Al_4 on clean β-Mo2N(001), lowest form found, unreacted with the surface / DFT (PBEsol) (remark: the same calculation in r2SCAN+rVV10 missed its lab check) / binding energy per atom against isolated adatoms (positive if bound): 0.17 eV / energy to detach one atom as an isolated adatom: 0.25 eV / energy per atom relative to the bulk metal: -0.52 eV / binding energy per atom against free atoms (positive if bound): 4.33 eV / energy to split into adsorbed clusters of 2 and 2 atoms: 0.72 eV
Ru5 cluster adsorbed on clean GaN(10-10), lowest form found, unreacted with the surface / rev-vdW-DF2 (remark: the same calculation in r2SCAN+rVV10 missed its lab check; a larger cell may hold a lower, longer shape) / binding energy per atom against isolated adatoms (positive if bound): 1.79 eV / energy to detach one atom as an isolated adatom: 2.52 eV / energy per atom relative to the bulk metal: 2.06 eV / binding energy per atom against free atoms (positive if bound): 5.10 eV / energy to split into adsorbed clusters of 3 and 2 atoms: 2.98 eV